Calculated properties

GGA-PBEsol gives AuAlS2 (space group P4/mmm) (remark: doubtful: it includes the strain energy of another functional's geometry) a formation energy per atom of -0.34 eV per atom.

GGA-PBEsol gives a sheet of Sn3Se5S a calculated bandgap energy of 0.82 eV.

SevenNet-0 (machine-learned potential) predicts that ordered Ge0.875Si0.125 (space group P3m1) has an average volume per atom of 23.2 Å3/atom.

GGA-PBE gives Mg2Mn5GeC2 (space group P4/mbm) a net magnetic moment μ of 0.85 Bohr magnetons per atom.